crystal; space group; case; functional; result; lab value
Cs₂InAsTe; #46; (010) surface plane; r2SCAN+rVV10; valence band maximum below the vacuum level 2.93 eV; -
Cs₃Fe₂AuAl₂H₁₂; #2; -; r2SCAN+rVV10; ΔE_f -0.23 eV atom⁻¹; -
Sc₆Ti₂O₁₃; #38; (011) surface plane; r2SCAN; surface formation energy 0.91 J/m²; -
TiTa₂O₆; #136; double counting: following, kelvin: 600; PBEsol+DMFT at 600 K; share of the density of states projected onto magnetic ions at the poorer gap edge in dynamical mean-field theory (0 if there is no gap or a wide band sets it) 33 %; -
HgSe3; C2; -; r2SCAN+rVV10; "shear modulus μ 13 GPa; Young's modulus E 33 GPa"; -
Pd5CuBe3; I4mm; -; r2SCAN; ΔE_f -0.48 eV atom⁻¹; -
Ba₃La(BO₃)₃; #148; -; PBE0; mean atomic volume 15.2 Å3/atom; -
fluorite-type CoSi₂; -; spin-orbit: if heavy; phonons alone in r2SCAN, at 300 K; "phonon contribution to the electrical resistivity at 300 K 9.02 μΩ·cm; electron λ_mfp (300 K, r2SCAN, any SOC correction applied) 11.0 nm"; resistivity = 15 μΩ cm (fluorite, 298 K, approximate)
Li2Lu2Y4N7; R-3m; -; r2SCAN; "D_calc 6.85 g/cm3; E_compound − E_competing phases 52 meV atom⁻¹; crystal binding energy relative to isolated atoms 5.75 eV atom⁻¹; electronic density of states at the Fermi level N(E_F) 0.31 per eV per atom"; -
Lu₅CN₄; #129; (001) surface plane; r2SCAN; work function Φ 4.48 eV; -
Na₆Cu₃ZrTi₂O₁₂; #12; -; r2SCAN; lowest optical phonon frequency at Γ 103 1/cm; -
BaCaCdSb₂; #36; -; r2SCAN+rVV10; "D_calc 5.23 g/cm3; crystal binding energy relative to isolated atoms 3.25 eV atom⁻¹"; -